* Ga2TeS, Cd substituting for Ga (next to 1 Ga, 1 S and 2 Te) in a sheet, 1 in 16: r2SCAN meta-GGA lattice constant a 3.789 Å, lattice constant b 6.708 Å, height between the outermost atoms 5.493 Å, mean distance from the doped site to its 4 nearest neighbours 2.702 Å, change in area per atom -0.820 %